DFT results

Crystal, Case, Functional, Remark, Shortest N-Cu distance from the solute [Å], Shortest N-Ta distance from the solute [Å], Shortest N-N distance from the solute [Å], Bader charge of the N solute [e], Voronoi volume of the N solute [Å³]
N at the coincidence interface of Cu(111) with Ta-terminated trigonal Ta2N(0001), "most stable site, one solute atom per 0.72 nm², matched at 13:9 surface cells, rotated by 13.9°, Ta2N strained by -1.2% and -1.2%", r2SCAN, "an idealized interface, with no sites tried inside the Ta2N", 1.97, 2.07, 2.56, -1.51, 9.1